Simulation summary

| crystal | case | method | remark | result |
|---|---|---|---|---|
| dimerized Si(100)-(2×1) with one terminal Si-H bond per dimer atom | etch step (*Si)2(*SiH)SiF + HF(g) → (*Si)2SiF2 + *SiH2 (HF breaking the Si-Si dimer bond; biaxially strained by +2%), 1.23 nm² surface cell | transition-state theory on HSE06-D3(BJ)//r2SCAN+rVV10 with a ωB97M-V cluster correction | r2SCAN+rVV10 missed its lab check on barriers | log10(r/s⁻¹) for barrier crossing per vacant site from the gas at 1 Torr and 25 °C -16.8; log10(r/s⁻¹) for barrier crossing per vacant site from the gas at 1 Torr and 250 °C -8.2; log10(r/s⁻¹) for barrier crossing per vacant site from the gas at 1 Torr and 600 °C -3.6; base-10 logarithm of the first-order rate constant in s⁻¹ for reaction of the adsorbed reactant at 25 °C -12.4; base-10 logarithm of the first-order rate constant in s⁻¹ for reaction of the adsorbed reactant at 250 °C -1.7; base-10 logarithm of the first-order rate constant in s⁻¹ for reaction of the adsorbed reactant at 600 °C 3.9 |
| hydroxylated MgO(111) with 13.1 μ-OH per nm² | reaction O-Mg(C5H5)* + H2O → O-Mg(OH)* + CpH (co-reactant's ligand exchange; following O-H* + MgCp2 → O-Mg(C5H5)* + CpH; the grafted Mg is bonded to one O and two OH of the surface), 0.91 nm² surface cell | transition-state theory on HSE06-D3(BJ)//r2SCAN+rVV10 | r2SCAN+rVV10 missed its lab check on barriers; a lower path may exist; the products lie above the transition state | log10(rate/s⁻¹) per free site from the gas at 1 Torr, 100 °C -1.5; log10(rate/s⁻¹) per free site from the gas at 1 Torr, 200 °C -0.7; log10(rate/s⁻¹) per free site from the gas at 1 Torr, 300 °C -0.1; log10(rate/s⁻¹) per free site from the gas at 1 Torr, 400 °C 0.3; log₁₀ of the first-order rate constant for reaction from the adsorbed state, in s⁻¹, at 100 °C 0.3; log₁₀ of the first-order rate constant for reaction from the adsorbed state, in s⁻¹, at 200 °C 3.0 |
| otherwise Cl-passivated Ge(001)-2×1 surface | reaction Ge2H6(g) → GeH3* + GeH3* (dissociative adsorption) at the two atoms of one dimer (bare Ge and bare Ge), 2.56 nm² surface cell | transition-state theory on rev-vdW-DF2//r2SCAN+rVV10 | r2SCAN+rVV10 missed its lab check on barriers; a lower path may exist | log10(rate/s⁻¹) per free site from the gas at 1 Torr, 300 °C -0.9; log10(rate/s⁻¹) per free site from the gas at 1 Torr, 400 °C -0.5; log10(rate/s⁻¹) per free site from the gas at 1 Torr, 500 °C -0.2; log₁₀ of the first-order rate constant for reaction from the adsorbed state, in s⁻¹, at 300 °C 3.9; log₁₀ of the first-order rate constant for reaction from the adsorbed state, in s⁻¹, at 400 °C 5.2; log₁₀ of the first-order rate constant for reaction from the adsorbed state, in s⁻¹, at 500 °C 6.1 |
| pristine Cu(111) surface | etch step CH3F(g) → CH3 (on 3 Cu) + F (on 3 Cu) (CH3F breaking its C-F bond), 0.88 nm² surface cell | transition-state theory on RPBE//r2SCAN+rVV10 | not checked against measurements | log10(rate/s⁻¹) per free site, from the gas at 1 Torr and 25 °C -23.7; log10(rate/s⁻¹) per free site, from the gas at 1 Torr and 250 °C -11.8; log10(rate/s⁻¹) per free site, from the gas at 1 Torr and 600 °C -5.1 |
| SiO2 (amorphous) with 2.1 × 10¹⁴ OSiMe3/cm² and 2.1 × 10¹⁴ OH/cm² | etch step (*O)3Si(OSi(CH3)3) + HF(g) → (*O)3SiF + Si(CH3)3(OH)(g) (HF replacing OSi(CH3)3), reaction site: Si, initial bonds to O: 1.59, 1.61, 1.65 and 1.65 Å, bond broken: 1.59 Å, cell area: 1.45 nm² | transition-state theory on rev-vdW-DF2//r2SCAN+rVV10 | r2SCAN+rVV10 missed its lab check on barriers; one patch of a glass that a learned potential made; one site of one small amorphous model | log10(r/s⁻¹) for barrier crossing per vacant site from the gas at 1 Torr and 25 °C -7.5; log10(r/s⁻¹) for barrier crossing per vacant site from the gas at 1 Torr and 250 °C -3.2; log10(r/s⁻¹) for barrier crossing per vacant site from the gas at 1 Torr and 600 °C -0.8; base-10 logarithm of the first-order rate constant in s⁻¹ for reaction of the adsorbed reactant at 25 °C -3.6; base-10 logarithm of the first-order rate constant in s⁻¹ for reaction of the adsorbed reactant at 250 °C 3.5; base-10 logarithm of the first-order rate constant in s⁻¹ for reaction of the adsorbed reactant at 600 °C 7.2 |
| stepped H-terminated 4H-SiC(000-1) surface with bilayer-high steps | reaction NH3(g) + H* → NH2* + H2(g) (exchange with a surface group; the two bonds swap partners) at a surface Si atom at a step's edge, 2.62 nm² surface cell | transition-state theory on HSE06-D3(BJ)//r2SCAN+rVV10 | not checked against measurements | log10(rate/s⁻¹) per free site from the gas at 1 Torr, 1100 °C -4.7; log10(rate/s⁻¹) per free site from the gas at 1 Torr, 1350 °C -3.2; log10(rate/s⁻¹) per free site from the gas at 1 Torr, 1600 °C -2.2 |
| clean, fully strained Ge0.875Sn0.125(001)-2×1, lattice-matched in plane to Ge (strain −1.9%) | reaction SiH4(g) → SiH3* + H* (dissociative adsorption) at the two atoms of one dimer (bare Ge and bare Ge), 2.56 nm² surface cell | transition-state theory on r2SCAN+rVV10 | this method missed its lab check on barriers; one random arrangement of the alloy | log10(rate/s⁻¹) per free site from the gas at 1 Torr, 300 °C 0.9; log10(rate/s⁻¹) per free site from the gas at 1 Torr, 400 °C 1.3; log10(rate/s⁻¹) per free site from the gas at 1 Torr, 500 °C 1.6; log₁₀ of the first-order rate constant for reaction from the adsorbed state, in s⁻¹, at 300 °C 7.5; log₁₀ of the first-order rate constant for reaction from the adsorbed state, in s⁻¹, at 400 °C 8.2; log₁₀ of the first-order rate constant for reaction from the adsorbed state, in s⁻¹, at 500 °C 8.7 |
| β-Si3N4(0001) with 6.0 OH and 6.0 NH per nm² | etch step (*N)2(*NH)SiF + H2O(g) → (*N)2SiF(OH)···*NH2 (H2O adding across the Si-N back bond (to *NH)), 1.50 nm² cell | transition-state theory on HSE06-D3(BJ)//r2SCAN+rVV10 | r2SCAN+rVV10 missed its lab check on barriers; the surface is metastable, as it has a lower form | log10(r/s⁻¹) for barrier crossing per vacant site from the gas at 1 Torr and 25 °C -20.9; log10(r/s⁻¹) for barrier crossing per vacant site from the gas at 1 Torr and 250 °C -11.1; log10(r/s⁻¹) for barrier crossing per vacant site from the gas at 1 Torr and 600 °C -5.8; base-10 logarithm of the first-order rate constant in s⁻¹ for reaction of the adsorbed reactant at 25 °C -18.5; base-10 logarithm of the first-order rate constant in s⁻¹ for reaction of the adsorbed reactant at 250 °C -5.4; base-10 logarithm of the first-order rate constant in s⁻¹ for reaction of the adsorbed reactant at 600 °C 1.6 |
| fluorinated α-Al2O3(0001), with 15.3 bridging F per nm² | etch step *AlF3 + HF(g) → *AlF3-F + H (on 1 O) (HF splitting its H-F bond), 1.37 nm² surface cell | transition-state theory on HSE06-D3(BJ)//r2SCAN+rVV10 | not checked against measurements; a lower path may exist; a surface atom is also pulled from its site | log10(r/s⁻¹) for barrier crossing per vacant site from the gas at 1 Torr and 25 °C -62.5; log10(r/s⁻¹) for barrier crossing per vacant site from the gas at 1 Torr and 250 °C -34.5; log10(r/s⁻¹) for barrier crossing per vacant site from the gas at 1 Torr and 600 °C -19.6; base-10 logarithm of the first-order rate constant in s⁻¹ for reaction of the adsorbed reactant at 25 °C -55.8 |
| TiO2(110) (rutile, fluorinated, terminal F: 5.2 nm⁻², bridging F: 5.2 nm⁻²) | etch step *TiF2 + HF(g) → *TiF2-F + H (on 1 O) (HF splitting its H-F bond), site with one Ti having initial d(Ti–O) = 1.86, 1.90, 1.90, 2.02 Å and d(Ti–F) = 1.97, 1.97 Å, cell area 1.15 nm² | transition-state theory on r2SCAN+rVV10 | not checked against measurements; sensitive to the slab's thickness; the surface is metastable, as it has a lower form | log10(rate/s⁻¹) per free site, from the gas at 1 Torr and 25 °C -11.2; log10(rate/s⁻¹) per free site, from the gas at 1 Torr and 250 °C -5.6; log10(rate/s⁻¹) per free site, from the gas at 1 Torr and 600 °C -2.5; log10 of the first-order rate constant in s⁻¹ for reaction of the adsorbed reactant at 25 °C -6.1; log10 of the first-order rate constant in s⁻¹ for reaction of the adsorbed reactant at 250 °C 1.3; log10 of the first-order rate constant in s⁻¹ for reaction of the adsorbed reactant at 600 °C 5.2 |
| fluorinated m-HfO2(-111), F areal density 18.3 × 10¹⁴ cm⁻² | ligand transfer F* + AlCl(CH3)2 → Cl* + AlF(CH3)2, which hands Cl to a top Hf atom (originally bonded to 5 F and 3 O), 1.31 nm² surface cell | transition-state theory on RPBE//r2SCAN+rVV10 | r2SCAN+rVV10 missed its lab check on barriers; a lower path may exist; the products lie above the transition state; the starting site has a lower form; the surface is metastable, as it has a lower form | log10(rate/s⁻¹) per free site, from the gas at 1 Torr and 150 °C -12.9; log10(rate/s⁻¹) per free site, from the gas at 1 Torr and 250 °C -10.6; log10(rate/s⁻¹) per free site, from the gas at 1 Torr and 350 °C -9.1 |
| NiAl(110) at zero adsorbate coverage | etch step SF6(g) → 2 F (each on 1 Al) + SF4 (on 1 Ni), where the SF4 is held only through its F, with no bond from its S to the surface (SF6 breaking its S-F bond), 0.92 nm² surface cell | transition-state theory on r2SCAN+rVV10 | not checked against measurements; a structure isn't fully relaxed | log10(rate/s⁻¹) per free site, from the gas at 1 Torr and 25 °C 0.3; log10(rate/s⁻¹) per free site, from the gas at 1 Torr and 250 °C 1.8; log10(rate/s⁻¹) per free site, from the gas at 1 Torr and 600 °C 2.8; log10 of the first-order rate constant in s⁻¹ for reaction of the adsorbed reactant at 25 °C 7.6; log10 of the first-order rate constant in s⁻¹ for reaction of the adsorbed reactant at 250 °C 10.2 |